- lone In adatom on F/Si(111) with every first-layer Si atom bearing one F: transition-state theory on PBEsol with r2SCAN+rVV10's prefactor (remark: the same calculation in r2SCAN+rVV10 missed its lab check on barriers; an idealized termination; only a scale, as the barrier is under 3 kT) site-to-site jump frequency per path along the easiest direction at 250 °C 7.9e+10 s⁻¹, site-to-site jump frequency per path along the easiest direction at 400 °C 1.4e+11 s⁻¹
- a single V adatom on bare TiN(111), ending in Ti: transition-state theory on r2SCAN+rVV10 with rev-vdW-DF2's prefactor (remark: this method missed its lab check on barriers; the program warned about an electronic state; the slab's magnetism may be an artefact) site-to-site jump frequency per path along the easiest direction at 25 °C 1.5e+10 s⁻¹, site-to-site jump frequency per path along the easiest direction at 100 °C 4e+10 s⁻¹
- single Al atom adsorbed on clean GaAs(110): transition-state theory on PBEsol with r2SCAN+rVV10's prefactor (remark: the same calculation in r2SCAN+rVV10 missed its lab check on barriers) site-to-site jump frequency per path along the easiest direction at 25 °C 1.9e+06 s⁻¹, site-to-site jump frequency per path along the easiest direction at 100 °C 3.4e+07 s⁻¹, site-to-site jump frequency per path along the easiest direction at 250 °C 9.2e+08 s⁻¹, site-to-site jump frequency per path along the easiest direction at 400 °C 5.7e+09 s⁻¹
- lone Co adatom on two epitaxial Pd monolayers strained to the in-plane lattice of the underlying Mo(110): transition-state theory on RPBE with r2SCAN+rVV10's prefactor (remark: not checked against measurements; probably depends on the cell's size; the added element's arrangement is assumed) site-to-site jump frequency per path along the easiest direction at 25 °C 160 s⁻¹, site-to-site jump frequency per path along the easiest direction at 100 °C 20000 s⁻¹, site-to-site jump frequency per path along the easiest direction at 250 °C 4.7e+06 s⁻¹, site-to-site jump frequency per path along the easiest direction at 400 °C 9.7e+07 s⁻¹
- isolated Co adatom on Ru(0001) covered with 0.25 ML of N: transition-state theory on r2SCAN+rVV10 with PBEsol's prefactor (remark: not checked against measurements; the slab's magnetism may be an artefact; the added element's arrangement is assumed) site-to-site jump frequency per path along the easiest direction at 25 °C 2.4e+06 s⁻¹, site-to-site jump frequency per path along the easiest direction at 100 °C 4.5e+07 s⁻¹, site-to-site jump frequency per path along the easiest direction at 250 °C 1.3e+09 s⁻¹, site-to-site jump frequency per path along the easiest direction at 400 °C 8.1e+09 s⁻¹
- lone hydrogen adatom on monolayer MoTe<sub>2</sub>: transition-state theory on r2SCAN+rVV10 (remark: this method missed its lab check on barriers; the program warned about an electronic state; may depend on the cell and k-mesh) site-to-site jump frequency per path along the easiest direction at 25 °C 1.7e-05 s⁻¹, site-to-site jump frequency per path along the easiest direction at 100 °C 0.067 s⁻¹, site-to-site jump frequency per path along the easiest direction at 250 °C 870 s⁻¹, site-to-site jump frequency per path along the easiest direction at 400 °C 170000 s⁻¹
- Zr_1 on Nb(110): transition-state theory on r2SCAN+rVV10 (remark: this method missed its lab check on barriers; only a scale, as the barrier is under 3 kT) site-to-site jump frequency per path along the easiest direction at 400 °C 1e+11 s⁻¹
- Pt/Al(111) (single adatom, 1.5% biaxial compression): transition-state theory on RPBE with r2SCAN+rVV10's prefactor (remark: not checked against measurements) site-to-site jump frequency per path along the easiest direction at 25 °C 4.5e+10 s⁻¹, site-to-site jump frequency per path along the easiest direction at 100 °C 1e+11 s⁻¹
- lone sulfur adatom on monolayer WS<sub>2</sub>: transition-state theory on r2SCAN+rVV10 (remark: this method missed its lab check on barriers; assumes that the spin changes freely along the path) site-to-site jump frequency per path along the easiest direction at 25 °C 7.8e-13 s⁻¹, site-to-site jump frequency per path along the easiest direction at 100 °C 1.1e-07 s⁻¹, site-to-site jump frequency per path along the easiest direction at 250 °C 0.085 s⁻¹, site-to-site jump frequency per path along the easiest direction at 400 °C 160 s⁻¹
- a single Ga adatom on W(110): transition-state theory on RPBE with r2SCAN+rVV10's prefactor (remark: the same calculation in r2SCAN+rVV10 missed its lab check on barriers) site-to-site jump frequency per path along the easiest direction at 25 °C 510000 s⁻¹, site-to-site jump frequency per path along the easiest direction at 100 °C 1.2e+07 s⁻¹, site-to-site jump frequency per path along the easiest direction at 250 °C 4.2e+08 s⁻¹, site-to-site jump frequency per path along the easiest direction at 400 °C 3.1e+09 s⁻¹
- Ta/Cu(111) (single adatom, 1.5% biaxial compression): transition-state theory on RPBE with r2SCAN+rVV10's prefactor (remark: not checked against measurements; only a scale, as the barrier is under 3 kT) site-to-site jump frequency per path along the easiest direction at 25 °C 3.8e+11 s⁻¹, site-to-site jump frequency per path along the easiest direction at 100 °C 5.1e+11 s⁻¹, site-to-site jump frequency per path along the easiest direction at 250 °C 7.1e+11 s⁻¹, site-to-site jump frequency per path along the easiest direction at 400 °C 8.5e+11 s⁻¹
- Na_1 on Ni(111): transition-state theory on r2SCAN+rVV10 (remark: this method missed its lab check on barriers; a barrier under about 0.01 eV isn't resolved; the prefactor is assumed, and may be tenfold off; only a scale, as the barrier is under 3 kT) site-to-site jump frequency per path along the easiest direction at 25 °C 5.1e+12 s⁻¹, site-to-site jump frequency per path along the easiest direction at 100 °C 6.7e+12 s⁻¹, site-to-site jump frequency per path along the easiest direction at 250 °C 9.8e+12 s⁻¹, site-to-site jump frequency per path along the easiest direction at 400 °C 1.3e+13 s⁻¹
- a single Bi adatom on monolayer WSe2: transition-state theory on HSE06//r2SCAN+rVV10 with r2SCAN+rVV10's prefactor (remark: the same calculation in r2SCAN+rVV10 missed its lab check on barriers; only a scale, as the barrier is under 3 kT) site-to-site jump frequency per path along the easiest direction at 25 °C 2.5e+11 s⁻¹, site-to-site jump frequency per path along the easiest direction at 100 °C 2.6e+11 s⁻¹, site-to-site jump frequency per path along the easiest direction at 250 °C 2.7e+11 s⁻¹, site-to-site jump frequency per path along the easiest direction at 400 °C 2.8e+11 s⁻¹
- Ni_1 on Rh(111): transition-state theory on r2SCAN+rVV10 with PBEsol's prefactor (remark: this method missed its lab check on barriers; the slab's magnetism may be an artefact) site-to-site jump frequency per path along the easiest direction at 25 °C 1.6e+09 s⁻¹, site-to-site jump frequency per path along the easiest direction at 100 °C 7e+09 s⁻¹, site-to-site jump frequency per path along the easiest direction at 250 °C 3.7e+10 s⁻¹, site-to-site jump frequency per path along the easiest direction at 400 °C 9.4e+10 s⁻¹
- Cl/1T-ZrS<sub>2</sub> monolayer (single adatom): transition-state theory on rev-vdW-DF2 (remark: the same calculation in r2SCAN+rVV10 missed its lab check on barriers; the prefactor is assumed, and may be tenfold off) site-to-site jump frequency per path along the easiest direction at 25 °C 4.7e+06 s⁻¹, site-to-site jump frequency per path along the easiest direction at 100 °C 1e+08 s⁻¹, site-to-site jump frequency per path along the easiest direction at 250 °C 3.5e+09 s⁻¹, site-to-site jump frequency per path along the easiest direction at 400 °C 2.7e+10 s⁻¹
- a single O adatom on bare CoSi2(111), ending in a Si-Co-Si trilayer: transition-state theory on rev-vdW-DF2 with r2SCAN+rVV10's prefactor (remark: the same calculation in r2SCAN+rVV10 missed its lab check on barriers) site-to-site jump frequency per path along the easiest direction at 25 °C 9500 s⁻¹, site-to-site jump frequency per path along the easiest direction at 100 °C 620000 s⁻¹, site-to-site jump frequency per path along the easiest direction at 250 °C 7.4e+07 s⁻¹, site-to-site jump frequency per path along the easiest direction at 400 °C 1e+09 s⁻¹
- a single Nb adatom on Mg(0001): transition-state theory on r2SCAN+rVV10 (remark: this method missed its lab check on barriers; only a scale, as the barrier is under 3 kT) site-to-site jump frequency per path along the easiest direction at 25 °C 2.5e+11 s⁻¹, site-to-site jump frequency per path along the easiest direction at 100 °C 3.5e+11 s⁻¹, site-to-site jump frequency per path along the easiest direction at 250 °C 5.2e+11 s⁻¹, site-to-site jump frequency per path along the easiest direction at 400 °C 6.5e+11 s⁻¹
- Na/1T-SnS<sub>2</sub> monolayer (single adatom): transition-state theory on r2SCAN+rVV10 (remark: this method missed its lab check on barriers; may depend on the cell and k-mesh; only a scale, as the barrier is under 3 kT) site-to-site jump frequency per path along the easiest direction at 250 °C 1.9e+11 s⁻¹, site-to-site jump frequency per path along the easiest direction at 400 °C 3.3e+11 s⁻¹
- a single F adatom on Ag(110): transition-state theory on r2SCAN+rVV10 (remark: this method missed its lab check on barriers; only a scale, as the barrier is under 3 kT) site-to-site jump frequency per path along the easiest direction at 25 °C 1.4e+12 s⁻¹, site-to-site jump frequency per path along the easiest direction at 100 °C 1.8e+12 s⁻¹, site-to-site jump frequency per path along the easiest direction at 250 °C 2.4e+12 s⁻¹, site-to-site jump frequency per path along the easiest direction at 400 °C 2.8e+12 s⁻¹
- Ti/Pt(111) (single adatom, 3% biaxial compression): transition-state theory on RPBE with r2SCAN+rVV10's prefactor (remark: not checked against measurements) site-to-site jump frequency per path along the easiest direction at 25 °C 6.7e+09 s⁻¹, site-to-site jump frequency per path along the easiest direction at 100 °C 2.4e+10 s⁻¹, site-to-site jump frequency per path along the easiest direction at 250 °C 1.1e+11 s⁻¹
- single Ru adatom on the Ta(110) surface whose outermost layer is one-quarter Ga: transition-state theory on PBEsol with r2SCAN+rVV10's prefactor (remark: not checked against measurements; the added element's arrangement is assumed) site-to-site jump frequency per path along the easiest direction at 25 °C 8.3e-09 s⁻¹, site-to-site jump frequency per path along the easiest direction at 100 °C 0.00012 s⁻¹, site-to-site jump frequency per path along the easiest direction at 250 °C 6.3 s⁻¹
- Rh_1 on Re(0001): transition-state theory on RPBE with r2SCAN+rVV10's prefactor (remark: the same calculation in r2SCAN+rVV10 missed its lab check on barriers) site-to-site jump frequency per path along the easiest direction at 25 °C 4200 s⁻¹, site-to-site jump frequency per path along the easiest direction at 100 °C 260000 s⁻¹, site-to-site jump frequency per path along the easiest direction at 250 °C 2.9e+07 s⁻¹, site-to-site jump frequency per path along the easiest direction at 400 °C 3.9e+08 s⁻¹
- a single S adatom on Au(111): transition-state theory on PBEsol with r2SCAN+rVV10's prefactor (remark: the same calculation in r2SCAN+rVV10 missed its lab check on barriers) site-to-site jump frequency per path along the easiest direction at 25 °C 46000 s⁻¹, site-to-site jump frequency per path along the easiest direction at 100 °C 1.9e+06 s⁻¹, site-to-site jump frequency per path along the easiest direction at 250 °C 1.4e+08 s⁻¹, site-to-site jump frequency per path along the easiest direction at 400 °C 1.5e+09 s⁻¹
- Mg_1 on Ir(111): transition-state theory on RPBE with r2SCAN+rVV10's prefactor (remark: the same calculation in r2SCAN+rVV10 missed its lab check on barriers; only a scale, as the barrier is under 3 kT) site-to-site jump frequency per path along the easiest direction at 250 °C 2.7e+11 s⁻¹, site-to-site jump frequency per path along the easiest direction at 400 °C 4.6e+11 s⁻¹